{"formula": "hydroxylated α-phase Al2O3(0001) at 15.3 bridging OH per nm²", "case": "reaction O-H* + Zr(MeCp)2Me(OMe) → O-Zr(MeCp)2(OMe)* + CH4 (first ligand exchange), cell area 1.37 nm²", "xc": "transition-state theory on HSE06-D3(BJ)//r2SCAN+rVV10", "remark": "r2SCAN+rVV10 missed its lab check on barriers; a higher saddle may lie on the way; a lower path may exist; crowded by its periodic images", "log10 of the first-order rate constant in s⁻¹ for barrier crossing from the adsorbed state at 100 °C": -7.8, "log10 of the first-order rate constant in s⁻¹ for barrier crossing from the adsorbed state at 200 °C": -3.5, "log10 of the first-order rate constant in s⁻¹ for barrier crossing from the adsorbed state at 300 °C": -0.6, "log10 of the first-order rate constant in s⁻¹ for barrier crossing from the adsorbed state at 400 °C": 1.4}